DFT results

* As2 Ba1 Ir1 Mn1 (I-4m2), neutral barium vacancy defect, simulation box of 25 atoms: PBEsol+DMFT (remark: not the ground state) largest lasting moment of a d shell in the paramagnet 2.710 μB, largest instantaneous moment of a d shell 3.116 μB
* Ag1 In1 Ni1 Pd2 (Cm): PBEsol+DMFT largest lasting moment of a d shell in the paramagnet 0.879 μB, largest instantaneous moment of a d shell 1.047 μB
* Mg2 Rh1 Zr1 (F-43m): PBEsol+DMFT largest lasting moment of a d shell in the paramagnet 0.073 μB, largest instantaneous moment of a d shell 1.149 μB
* C7 Nb2 Ta5 (R-3m), boron-on-carbon substitution (site 2 of 4), with 14.3% boron: PBEsol+DMFT largest lasting moment of a d shell in the paramagnet 0.079 μB, largest instantaneous moment of a d shell 1.659 μB
* ScNi2P2 (I4/mmm), neutral Sc-on-Ni antisite, 25-atom cell: PBEsol+DMFT largest lasting moment of a d shell in the paramagnet 0.014 μB, largest instantaneous moment of a d shell 0.964 μB
* ordered Mn₂Ga₀.₅Al₂.₅ (C2/m), (100) slab, 5.9 Å thick film: PBEsol+DMFT largest lasting moment of a d shell in the paramagnet 3.578 μB, largest instantaneous moment of a d shell 3.698 μB
* K2 Mn1 Se2 (Ibam), neutral potassium interstitial, simulation box of 30 atoms: PBEsol+DMFT (remark: not the ground state) largest lasting moment of a d shell in the paramagnet 4.763 μB, largest instantaneous moment of a d shell 4.788 μB
* Hf1 Mo1 O4 (I4₁/amd), chromium-on-molybdenum substitution, substituted fraction x = 1/4: PBEsol+DMFT largest lasting moment of a d shell in the paramagnet 2.065 μB, largest instantaneous moment of a d shell 2.310 μB
* Au1 In1 Ni1 Sn1 (P3m1), neutral tin vacancy defect (site 2 of 3), simulation box of 36 atoms: PBEsol+DMFT largest lasting moment of a d shell in the paramagnet 0.060 μB, largest instantaneous moment of a d shell 0.972 μB
* BaRuO3 (P63mc): PBEsol+DMFT largest lasting moment of a d shell in the paramagnet 0.765 μB, largest instantaneous moment of a d shell 1.661 μB
* Ta4Mo (I4/mmm), (001) surface, 8.2 Å film: PBEsol+DMFT largest lasting moment of a d shell in the paramagnet 0.046 μB, largest instantaneous moment of a d shell 1.738 μB, mass enhancement of the quasiparticles 1.012
* V2CdCl6 (C2/m): PBEsol+DMFT (remark: not the ground state) largest lasting moment of a d shell in the paramagnet 2.972 μB, largest instantaneous moment of a d shell 3.048 μB